a mean-field microkinetic model on rev-vdW-DF2 (worse than guessing on published processes) gives thermal ALD of CuAl on Al/Cu-terminated η2-CuAl(001) (axes b < c < a) from [CuCl]3, then Al(CH3)2Cl, then H2 (doses: 10 Pa for 2 s then 100 Pa for 10 s then 100 Pa for 10 s, with 5 s purges) (remark: this model missed its lab check; growth may be false or begin too cold, as the functionals may put it too far downhill; growth from the precursor alone may be false; saturation is unsure, as dense layers rebuild the surface; self-limited growth, off the film's composition; the amount may depend on the film's assumed reach) a net Al gain per ALD cycle at a substrate temperature of 400 °C of 17 atoms/nm² and a net Cu gain per ALD cycle at a substrate temperature of 400 °C of 28 atoms/nm².